Simulation summary

| Formula | Symmetry | System | Theory | Result |
|---|---|---|---|---|
| triclinic MnAsSe2S2 | No. 2 | - | mBEEF | density of states within about 0.4 eV of the Fermi level 0.226 states/eV per atom; spin polarisation near the Fermi level -1.25 %; largest spin moment on one atom 3.090 μB |
| Pt5S3Se5Te2 | P3m1 | O substituting for S (site 3 of 3), 1 in 9 | HSE06+D3(BJ) | density of states within about 0.4 eV of the Fermi level 0.123 states/eV per atom |